Co1 Ni1 in No. 166 by r2SCAN+DMFT at 600 K with a fixed double counting, paramagnetic, from the conductivity under 0.5 eV → plasma energy of the conductivity under 0.5 eV by DMFT 6.50 eV
Cu2Sb-type manganese aluminum germanide in No. 129, double counting: fixed, kelvin: 600, wavelength: 633 by r2SCAN+DMFT at 600 K with a fixed double counting, paramagnetic, from the conductivity under 0.5 eV → plasma energy of the conductivity under 0.5 eV by DMFT 2.75 eV
Co2 Ga9 Sc3 in No. 71, double counting: fixed, kelvin: 600, wavelength: 800 by r2SCAN+DMFT at 600 K with a fixed double counting, paramagnetic, from the conductivity under 0.5 eV → plasma energy of the conductivity under 0.5 eV by DMFT 3.17 eV
O13 Ti10 in No. 12 by r2SCAN+DMFT at 600 K with no U on the anions, paramagnetic, from the conductivity under 0.5 eV → plasma energy of the conductivity under 0.5 eV by DMFT 4.50 eV
Mn6FeCo5 in Immm by r2SCAN+DMFT at 600 K with a fixed double counting, paramagnetic, from the conductivity under 0.5 eV → plasma energy of the conductivity under 0.5 eV by DMFT 4.50 eV
Al1 Fe3 Mg2 in No. 166 by r2SCAN+DMFT at 600 K with a fixed double counting, paramagnetic, from the conductivity under 0.5 eV → plasma energy of the conductivity under 0.5 eV by DMFT 3.95 eV
N5 Ti6 in No. 12 by r2SCAN+DMFT at 600 K with no U on the anions, paramagnetic, from the conductivity under 0.5 eV → plasma energy of the conductivity under 0.5 eV by DMFT 4.28 eV
ThCr2Si2-type BaCo2As2 by r2SCAN+DMFT at 600 K with no U on the anions and a fixed double counting, paramagnetic, from the conductivity under 0.5 eV → plasma energy of the conductivity under 0.5 eV by DMFT 3.83 eV